compound, system, functional, remark, result
a-InGaZnO₄, "O atom (bonded to 1 In, 2 Ga and 1 Zn; 3.33 Å from the defect) at an O vacancy holding one H (charge -1; as H on metal; the missing O was bonded to 3 In and 1 Ga; nearest metals In at 1.6 Å, In at 1.8 Å, In at 2.2 Å, Zn at 3.5 Å and Ga at 3.6 Å)", LAK on r2SCAN geometries, "such values missed their lab check; a learned potential made the glass; metals trap two of the electrons, and in HSE06 such forms are almost never as stable as charge +1", quadrupole coupling C_Q of ¹⁷O 3.32 MHz
amorphous indium gallium zinc oxide with an atomic ratio of In:Ga:Zn = 2:1:1, "O atom (bonded to 2 In and 1 Ga at 1.87 to 2.19 Å), pristine, quenched model 2", LAK on r2SCAN geometries, such values missed their lab check; a learned potential made the glass, quadrupole coupling C_Q of ¹⁷O 5.01 MHz
amorphous indium gallium zinc oxide with an atomic ratio of In:Ga:Zn = 5:1:3, "O atom (of a hydroxyl; neighbours Ga at 1.89 Å (which has 4 O), In at 2.16 Å (6 O); H at 1.010 Å; 1.01 Å from the defect) at interstitial H (charge -1; as a hydroxyl; nearest metals Ga at 2.4 Å, Ga at 2.5 Å, In at 2.6 Å, Zn at 3.0 Å and In at 3.1 Å)", r2SCAN meta-GGA, "such values missed their lab check; a learned potential made the glass; it may ionize in a larger cell; metals trap two of the electrons, and in HSE06 such forms are almost never as stable as charge +1; includes a lasting rearrangement of the glass; the sign means little, as η is near 1", quadrupole coupling C_Q of ¹⁷O 5.00 MHz; field-gradient asymmetry η 0.82
amorphous In-Ga oxide (In:Ga = 1:1), "O atom (bonded to 3 In and 1 Ga; 2.69 Å from the defect) at an O vacancy holding two H (charge +2; as one H on metal and a hydroxyl; the missing O was bonded to 1 In and 2 Ga; nearest metals Ga at 1.6 Å, In at 2.1 Å, Ga at 2.7 Å, Ga at 3.0 Å and In at 3.2 Å)", LAK on r2SCAN geometries, "such values missed their lab check; a learned potential made the glass; the sign means little, as η is near 1", quadrupole coupling C_Q of ¹⁷O 2.44 MHz
amorphous indium gallium zinc oxide with an atomic ratio of In:Ga:Zn = 5:1:6, "O atom (bonded to 2 In and 2 Zn; 3.08 Å from the defect) at interstitial H (charge -1; as H on metal; nearest metals In at 1.9 Å, Zn at 1.9 Å, Zn at 3.0 Å, In at 3.1 Å and In at 3.3 Å)", r2SCAN meta-GGA, such values missed their lab check; a learned potential made the glass; usually not the lowest form at this charge, quadrupole coupling C_Q of ¹⁷O 2.98 MHz; field-gradient asymmetry η 0.84
amorphous indium gallium zinc oxide with an atomic ratio of In:Ga:Zn = 3:1:2, "O atom (bonded to 1 In, 1 Ga and 2 Zn; 3.58 Å from the defect) at interstitial H (charge -1; as H on metal; nearest metals In at 1.7 Å, Ga at 1.9 Å, Zn at 2.9 Å, Ga at 3.0 Å and Ga at 3.2 Å)", LAK on r2SCAN geometries, such values missed their lab check; a learned potential made the glass; usually not the lowest form at this charge, quadrupole coupling C_Q of ¹⁷O -2.93 MHz